{"formula": "MgAl2O4", "sg": "Fd-3m", "case": "spinel structure, in tension along [111], other stresses relaxed", "xc": "r2SCAN", "d_min(Mg–O) at peak stress (neighbor pairs of the unstrained lattice) [angstrom]": 1.94, "max. Mg-O interatomic distance at max. stress (zero-strain neighbor list) [angstrom]": 2.48, "d_min(Al–O) at peak stress (neighbor pairs of the unstrained lattice) [angstrom]": 1.88, "max. Al-O interatomic distance at max. stress (zero-strain neighbor list) [angstrom]": 2.05}